Calculated properties

Formula & Symmetry & Method & Elastic stiffness C44 [GPa] & Elastic stiffness C55 [GPa] & Elastic stiffness C66 [GPa] \\
\hline
orthorhombic VFe2Pd6 intermetallic & #69 & DFT-r2SCAN & 88.4 & 88.4 & 93.6 \\
orthorhombic zirconium lead oxide Zr3PbO & #63 & DFT-r2SCAN & 27.2 & 57.4 & 84.7 \\